Computed values

Crystal, Symmetry, Case, Theory, Remark, Result
β-Si3N4(0001) with 6.0 OH and 6.0 NH per nm², -, "reaction O-H* + SiMe2(NMe2)2 → O-SiMe2(NMe2)* + HNMe2 (SiMe2(NMe2)2 = bis(dimethylamino)dimethylsilane), 1.50 nm² cell, gas at 10 Pa", transition-state theory on optB88-vdW//r²SCAN+rVV10, r2SCAN+rVV10 missed its lab check on sticking probabilities; a lower path may exist; the slab has a lower form, "log10 of the net rate per site in s⁻¹ at 150 °C, for this reaction in the absence of competing ones -0.3; log10 of the net rate per site in s⁻¹ at 250 °C, for this reaction in the absence of competing ones -0.8; log10 of the net rate per site in s⁻¹ at 350 °C, for this reaction in the absence of competing ones -1.1; log10 of the net rate per site in s⁻¹ at 450 °C, for this reaction in the absence of competing ones -1.3"
exchange reaction Pt(CH2CHCH2)2(g) + SiH2Cl2(g) → Pt(CH2CHCH2)Cl(g) + SiH2ClCH2CHCH2(g), -, -, ωB97X-D3(BJ), -, ΔS_rxn at 298 K and 1 bar 42.0 J/(mol K); zero-point energy difference (products minus reactants) -1.5 kJ mol⁻¹
hexagonal SiC, "P63mc, #186", "one Al atom replacing one Si atom at the (0001)-plane stacking fault SF(4,1), 4H polytype, Zhdanov numbers counted towards the Si face, charge -1", r²SCAN (VASP), not checked against measurements; uncertain by about 0.005 eV from the potential step across the fault, "segregation energy (on the site nearest the fault plane, negative if bound, from the bulk's hexagonal site, from the side of the polar fault on which the guest's energy is lower) 0.014 eV; segregation energy (on the lowest site near the fault, negative if bound, from the bulk's hexagonal site, from the side of the polar fault on which the guest's energy is lower) -0.065 eV"
low-density amorphous InGaZnO4 (5.24 g/cm³), -, "O atom (neighbours Ga at 1.90 Å (which has 4 O), Zn at 1.96 Å (4 O), Zn at 2.08 Å (3 O), In at 2.23 Å (5 O); 2.67 Å from the defect) at interstitial H (charge -1; as H on metal; nearest metals Zn at 1.6 Å, Zn at 1.7 Å, Ga at 3.0 Å, In at 3.1 Å and Zn at 3.1 Å)", r²SCAN ΔSCF, "not checked against measurements; a learned potential made the glass; usually not the lowest form at this charge; includes a lasting rearrangement of the glass; without the cell's charged background, about 0.2 eV higher per unit of positive charge", ΔE_B(O 1s) with respect to the pristine-film O average 0.28 eV